Calculated properties

HSE06 (relaxed in HSE06) gives an H2O impurity (one molecule, intact or as two OH) in amorphous 2:1:2 In-Ga-Zn oxide (at a site beside a void where it rests at charge 0 as two hydroxyls, with O bonded to In at 2.10 Å, In at 2.12 Å, and O bonded to Zn at 2.06 Å, Zn at 2.16 Å, In at 2.32 Å) (remark: a learned potential made the glass; not checked against measurements, and a related check on crystals missed; one site in one model; includes a lasting rearrangement of the glass) an energy as two hydroxyls less that as the whole molecule of -0.71 eV. DD-PBE0 gives one added water molecule (whole or as two hydroxyls) in amorphous InGaZnO4 of low density (4.75 g/cm³) (at a site beside a void where it rests at charge 0 as two hydroxyls, with O bonded to Ga at 1.84 Å, In at 2.45 Å, and O bonded to Zn at 1.92 Å, In at 2.25 Å) (remark: a learned potential made the glass; not checked against measurements, and a related check on crystals missed; one site in one model) an energy as two hydroxyls less that as the whole molecule of -0.40 eV. r²SCAN predicts that an H2O impurity (one molecule, intact or as two OH) in amorphous 1:2:1 In-Ga-Zn oxide (at a site beside a void where it rests at charge 0 as two hydroxyls, with O bonded to Ga at 1.88 Å, Ga at 1.90 Å, and O bonded to Ga at 1.98 Å, Ga at 2.00 Å) (remark: a learned potential made the glass; not checked against measurements, and a related check on crystals missed; one site in one model) has an energy as two hydroxyls less that as the whole molecule of -0.57 eV. DD-PBE0 predicts that one added water molecule (whole or as two hydroxyls) in amorphous In-Ga oxide (In:Ga = 1:2) (at a site beside a void where it rests at charge 0 as two hydroxyls, with O bonded to In at 2.12 Å, In at 2.17 Å, and O bonded to Ga at 1.93 Å, In at 2.19 Å) (remark: a learned potential made the glass; not checked against measurements, and a related check on crystals missed; one site in one model) has an energy as two hydroxyls less that as the whole molecule of -0.22 eV. HSE06 (relaxed in HSE06) predicts that one added water molecule (whole or as two hydroxyls) in amorphous In-Ga-Zn oxide (In:Ga:Zn = 2:1:3) (at a site beside a void where it rests at charge 0 as two hydroxyls, with O bonded to Zn at 1.97 Å, Zn at 2.08 Å, In at 2.26 Å, and O bonded to Ga at 1.84 Å, Zn at 2.04 Å) (remark: a learned potential made the glass; not checked against measurements, and a related check on crystals missed; one site in one model) has an energy as two hydroxyls less that as the whole molecule of -0.25 eV. r²SCAN predicts that an H2O impurity (one molecule, intact or as two OH) in amorphous 1:4:1 In-Ga-Zn oxide (at a site beside a void where it rests at charge 0 as two hydroxyls, with O bonded to In at 2.10 Å, In at 2.20 Å, and O bonded to Zn at 1.97 Å, In at 2.16 Å) (remark: a learned potential made the glass; not checked against measurements, and a related check on crystals missed; one site in one model) has an energy as two hydroxyls less that as the whole molecule of -0.41 eV. HSE06 (relaxed in HSE06) gives an H2O impurity (one molecule, intact or as two OH) in amorphous 5:1:6 In-Ga-Zn oxide (at a site beside a void where it rests at charge 0 as two hydroxyls, with O bonded to In at 2.16 Å, In at 2.23 Å, Zn at 2.42 Å, and O bonded to In at 2.17 Å, Zn at 2.19 Å, In at 2.25 Å) (remark: a learned potential made the glass; not checked against measurements, and a related check on crystals missed; one site in one model; includes a lasting rearrangement of the glass) an energy as two hydroxyls less that as the whole molecule of -0.84 eV. HSE06 predicts that one added water molecule (whole or as two hydroxyls) in amorphous In-Zn oxide (In:Zn = 1:2) (mean over sites beside voids) (remark: a learned potential made the glass; not checked against measurements, and a related check on crystals missed) has an energy as two hydroxyls less that as the whole molecule of -0.68 eV. HSE06 (relaxed in HSE06) predicts that an H2O impurity (one molecule, intact or as two OH) in amorphous 2:1:1 In-Ga-Zn oxide (at a site beside a void where it rests at charge 0 as two hydroxyls, with O bonded to In at 2.14 Å, In at 2.14 Å, and O bonded to Zn at 2.06 Å, In at 2.12 Å) (remark: a learned potential made the glass; not checked against measurements, and a related check on crystals missed; one site in one model) has an energy as two hydroxyls less that as the whole molecule of -0.48 eV. r²SCAN predicts that one added water molecule (whole or as two hydroxyls) in amorphous In2O3 (at a site beside a void where it rests at charge 0 as two hydroxyls, with O bonded to In at 2.19 Å, In at 2.20 Å, In at 2.62 Å, and O bonded to In at 2.21 Å, In at 2.23 Å) (remark: a learned potential made the glass; not checked against measurements, and a related check on crystals missed; one site in one model) has an energy as two hydroxyls less that as the whole molecule of -0.50 eV.